Compound & Symmetry & Case & Method & Remark & net magnetization [μ_B/atom] & observed \\
\hline
FeSi & P2$_{1}$/c & - & r²SCAN & - & 0.48 & FeSi (phase not stated): saturation moment per atom = 0.1 μB (5 K, disordered alloy, per Fe atom, magnetisation measurements) \\
Au$_{2}$CoGeS$_{4}$ & Pmn2$_{1}$ & - & r²SCAN & not the ground state & 0.38 & - \\
OsSe2Br12 & C2/m & - & HSE06 & - & 0.13 & - \\
Co$_{2}$Mo$_{3}$Pt$_{3}$ & Pmm2 & +3% shear strain between [001] and [100] & r²SCAN & - & 0.44 & - \\
CoIrNb$_{2}$Ni$_{8}$ & P-4m2 & +1.6% uniaxial strain along [100], other dimensions held & r²SCAN & - & 0.35 & - \\
F$_{6}$LiOs & R-3 & - & GGA-PBEsol & - & 0.38 & - \\
FeMn$_{2}$Pd$_{2}$Pt & P4mm & +3% uniaxial strain along [110] & r²SCAN & not the ground state & 2.14 & - \\
Ru6CoAu & Pm-3 & - & r²SCAN-L & doubtful & 0.22 & - \\